At the DFT-r2SCAN level, the Ir5Fe (151) surface (Cmmm) shows a work function of 5.16 eV.
At the DFT-r2SCAN level, the (211) surface of Hf2MnIr (Fm-3m) (no spin) shows a work function of 3.61 eV.
According to DFT-r2SCAN, the Mn5Ta4Zr (10-17) surface (R-3m) (nonmagnetic calculation) has a work function of 4.27 eV.
According to DFT-r2SCAN, the (114) surface of CrRu4Ga3 (I4/mmm) has a work function of 4.68 eV.
At the DFT-r2SCAN level, the RuCrY (010) surface (Imma) shows a work function of 3.55 eV.
At the DFT-r2SCAN level, the InFe2Th2 (131) surface (Cmmm) shows a work function of 3.51 eV.
At the DFT-r2SCAN level, the Ti4GeN3 (10-12) surface (P63/mmc) shows a work function of 3.31 eV.
At the DFT-r2SCAN level, the (21-30) surface of Ti5MnSb3 (P63/mcm) shows a work function of 4.18 eV.
According to DFT-r2SCAN, the NiCrY2Si4 (012) surface (Pmmn) has a work function of 3.07 eV.
According to DFT-r2SCAN, the (11-20) surface of ThNi2Al3 (P6/mmm) (no spin) has a work function of 4.11 eV.
At the DFT-r2SCAN level, the AgRbF3 (310) surface (Pm-3m) shows a work function of 5.66 eV.
At the DFT-r2SCAN level, the (110) surface of MnNiAs (F-43m) shows a work function of 4.44 eV.